## alpha-Al2O3, (F_O + Ga_Al) complex, charge 0, spin 1/2, about C1 symmetry, nucleus: Al with 6 O at 1.82 to 1.99 Å, 3.62 Å from the atom with the most spin
hybrid DFT (HSE06) results
remark: this charge is never the stable one; the isotropic part lacks core polarization
²⁷Al isotropic hyperfine coupling constant: 12.3 MHz
²⁷Al dipolar hyperfine coupling b (A_∥ = a_iso + 2b): 0.77 MHz